Ga4SeS3, sheet, -0.8% in-plane uniaxial strain perpendicular to the shortest lattice vector | r2SCAN+D3(BJ) (remark: doubtful) | CBM depth below vacuum: 3.60 eV
Mo2W2S5Se3, sheet, +1.2% in-plane uniaxial strain perpendicular to the shortest lattice vector | DFT-PBEsol (remark: doubtful) | CBM depth below vacuum: 3.65 eV
As2Se3, sheet, +2.4% in-plane uniaxial strain perpendicular to the shortest lattice vector, other dimensions fixed | DFT-PBE | CBM depth below vacuum: 4.57 eV
GaS, sheet | DFT (r2SCAN) | CBM depth below vacuum: 3.70 eV